First-principles data

According to LDA, trigonal ZrSiC2 (P3m1) (+1.6% biaxial strain in the (0001) plane, other dimensions held) has a reciprocal of the direction-averaged inverse hole effective mass of 1.388 mₑ.
At the LDA level, minrecordite CaZnC2O6 shows a reciprocal of the direction-averaged inverse hole effective mass of 2.177 mₑ.
According to PBEsol, rhombohedral ordered Sc0.4Ga0.4Al0.2N (R3m) (on the lattice of Sc2In2AlN5) has a reciprocal of the direction-averaged inverse hole effective mass of 0.634 mₑ.
At the rev-vdW-DF2 level, tetragonal BaTiO3 (P4mm) shows a reciprocal of the direction-averaged inverse hole effective mass of 1.176 mₑ.
At the PBE level, monoclinic MgZn5O6 (magnesium zinc oxide) (Cm) (+1.6% biaxial strain in the (001) plane) shows a reciprocal of the direction-averaged inverse hole effective mass of 0.548 mₑ, an energy difference ΔE with respect to the unstrained lattice of 3.202 meV atom⁻¹ and a mean in-plane stress σ∥ (positive = tensile) of 2.655 GPa.
At the PBEsol level, monoclinic ordered La4N2Te1.5Se1.5 (Pm) shows a reciprocal of the direction-averaged inverse hole effective mass of 0.816 mₑ.
At the PBE level, a two-dimensional (2D) nanosheet of BiSbSe2Te shows a reciprocal of the direction-averaged inverse hole effective mass of 0.627 mₑ.
At the r2SCAN level, orthorhombic ordered Sn0.5Si0.25Ge0.25O2 (Pmmm) (+1% uniaxial strain along [100]) shows a reciprocal of the direction-averaged inverse hole effective mass of 1.724 mₑ, an energy difference ΔE with respect to the unstrained lattice of 1.101 meV atom⁻¹ and a uniaxial stress (tension positive) of 3.618 GPa.
According to r2SCAN, tetragonal BaTe2 (barium telluride) (I4/mcm) (-1% biaxial strain in the (001) plane) has a reciprocal of the direction-averaged inverse hole effective mass of 0.398 mₑ, an energy difference ΔE with respect to the unstrained lattice of 1.744 meV atom⁻¹ and a mean in-plane stress σ∥ (positive = tensile) of -0.666 GPa.
According to PBEsol, β-Li3PO4 (+1.6% uniaxial strain along [001]) has a reciprocal of the direction-averaged inverse hole effective mass of 3.321 mₑ.
At the PBE+D3(BJ) level, W4S5Se3 (P3m1) shows a reciprocal of the direction-averaged inverse hole effective mass of 0.819 mₑ.
According to PBEsol, monoclinic WGePbO6 (P2) (remark: doubtful) has a reciprocal of the direction-averaged inverse hole effective mass of 2.905 mₑ.
At the PW91 level, monoclinic ordered MgS0.75Te0.25 (Pm) (+2.25% uniaxial strain along [010]) shows a reciprocal of the direction-averaged inverse hole effective mass of 0.740 mₑ.
According to PBEsol, trigonal Al5BN6 (P3m1) (at 7.5 GPa) has a reciprocal of the direction-averaged inverse hole effective mass of 0.901 mₑ.
At the PBE level, InGaAlN3 (Cmc21) (at 10 GPa) (remark: doubtful) shows a reciprocal of the direction-averaged inverse hole effective mass of 0.618 mₑ.
According to PBEsol+D3, hexagonal Lu3CuS3Te2 (P-62m) (+1.5% biaxial strain in the (10-10) plane) has a reciprocal of the direction-averaged inverse hole effective mass of 0.684 mₑ.